HSE run on NiFe3Sb2(PO4)6 in R3 finished: calculated Eg^dir = 1.24 eV, calculated band gap in the presence of spin-orbit coupling = 1.20 eV
r²SCAN run on TiInCu₃Se₄ in P2₁/m finished: calculated Eg^dir = 1.45 eV